DFT (PBEsol) gives ZnMnSe2 (P-4m2, #115) a formation enthalpy of -0.46 eV/atom.

r²SCAN+D4 predicts that PSBr3 (Pa-3, #205) has a formation enthalpy of -0.36 eV/atom.

DFT (r2SCAN) gives Ag2SnTe3 (Cc, #9) a formation enthalpy of -0.16 eV/atom.

r²SCAN+rVV10 predicts that Bi2InO4Cl (P4/mmm, #123) has a formation enthalpy of -1.59 eV/atom.

r²SCAN+U gives Mn2FeBr3Cl3 (Pmn21, #31) a formation enthalpy of -1.27 eV/atom.

DFT (PBE) predicts that LiH (P63/mmc) has a formation enthalpy of -0.39 eV/atom. Experiment gives LiH (rock-salt, Fm-3m) a formation enthalpy of -21.61 kcal/mol, or -0.4686 eV/atom (298 K).

DFT (r2SCAN) gives LaPdAuInSb (P4/nmm, #129) a formation enthalpy of -0.88 eV/atom.

r²SCAN+rVV10 predicts that KCaAu2Sb2 (P-3m1) has a formation enthalpy of -0.69 eV/atom.